DFT results

compound, space group, system, method, remark, smallest-magnitude principal value of the ⁶⁹Ga hyperfine tensor [MHz], gallium-69 hyperfine parameter along the principal axis of second-strongest coupling [MHz], ⁶⁹Ga A-tensor eigenvalue of largest magnitude [MHz]
β-Ga2O3, C2/m, "Hg on Ga's site, charge 0, spin 1/2, on the Ga site with 6 O at a mean 2.00 Å, about C1 symmetry, nucleus: Ga with 6 O at 1.92 to 2.10 Å, 3.19 Å from the atom with the most spin", HSE06, the isotropic part lacks core polarization, -30.0, -30.4, -30.7
wurtzite gallium mononitride, -, "Au substituting for Ga (Au(Ga)), charge +1, spin 3/2, about C3v symmetry, nucleus: Ga with 4 N at 1.94 to 1.96 Å, 3.23 Å from the atom with the most spin, mean of 3 alike", HSE06, the isotropic part lacks core polarization, -15.3, -17.3, -18.3